DFT results

* vacuum-separated ZrO₂ (010) slab containing 6 cation planes and constructed from the nonpolar orthorhombic structure (space group Pbcn), indices for (a, b, c) = (5.0, 5.6, 5.2) Å, 2 H₂O(ads) per 26 Å² on each side: one-shot HSE06 on r2SCAN+rVV10 orbitals and geometries (remark: not checked against measurements; the Pbcn crystal isn't quite a minimum; it may have no barrier to the lower form; only metastable) total energy referenced to the bulk monoclinic (P21/c) crystal and isolated H₂O molecules at T = 0 K 112.5 meV per cation
* a free-standing (101) film of 2 cation layers cut from tetragonal (P42/nmc) Hf0.5Zr0.5O2, indexed on a 3.6 × 3.6 × 5.2 Å cell, Hf and Zr in alternate planes, with 4 H2O taken up on each face per 45 Å² cell: HSE06 on r2SCAN+rVV10 geometries (remark: not checked against measurements; it may have no barrier to the lower form; only metastable) total energy referenced to the bulk monoclinic (P21/c) crystal and isolated H₂O molecules at T = 0 K -28.6 meV per cation